rev-vdW-DF2//r2SCAN+rVV10 gives (ethylcyclopentadienyl)(pyrrolyl)ruthenium adsorbed on a full inhibitor layer of acetylacetone (enol) (bound by Hacac → C5H7O2* + ½ H2; 3.4 per nm²), less one molecule per cell, on clean (100) surface of TiN (simulation cell cross-section 1.78 nm²) (remark: not checked against measurements) a molecular adsorption energy (negative if bound) of -0.58 eV.